Simulation summary

Calculations on Cu13Se2S5 in P21 with r2SCAN yield a heat of formation of -0.2 eV/atom. Calculations on PdInSb in Aem2 with r2SCAN yield a heat of formation of -0.4 eV/atom. With r2SCANh, we obtain for Ca8Ge15RuO40 in Pm a heat of formation of -2.2 eV/atom. With r2SCAN+rVV10, we obtain for lithium aluminum hydride (Li3Al2H9) in P63/m a heat of formation of -0.2 eV/atom. With r2SCAN, we obtain for LaRh in P63/mmc a heat of formation of -0.4 eV/atom. Experiment gives LaRh (Cmcm) a formation enthalpy of -113 kJ/mol (298 K, high temperature calorimetry). With r2SCAN, we obtain for K3SrY2Sc6Ni6Bi7Se3 in R3m a heat of formation of -1.0 eV/atom. Calculations on LiScGeO4 in P4122 with r2SCAN yield a heat of formation of -2.7 eV/atom. With r2SCAN, we obtain for magnesium hafnium nitride (MgHf3N4) in I4/mmm a heat of formation of -1.8 eV/atom. With r2SCAN, we obtain for Cd4O(PO4)2 in P21/c a heat of formation of -1.9 eV/atom. With r2SCAN, we obtain for Pb12Ti10NbTcO36 in Fmm2 a heat of formation of -2.4 eV/atom. Calculations on BaThSiO5 in P21/c with r2SCAN yield a heat of formation of -3.5 eV/atom. With r2SCAN, we obtain for Ca3Hf7C5O3N2 in P4/mmm a heat of formation of -1.9 eV/atom. With r2SCAN, we obtain for lutetium aluminum fluoride (LuAlF6) in R-3 a heat of formation of -4.1 eV/atom. Calculations on Li3Sb(OH)6Cl2 in C2 with r2SCAN+rVV10 yield a heat of formation of -1.5 eV/atom. Calculations on Au4PaSb3P8F48 in P-1 with HSE06+D3 yield a heat of formation of -2.4 eV/atom. With r2SCAN+rVV10, we obtain for GeTaSe2 in P-6m2 a heat of formation of -0.5 eV/atom.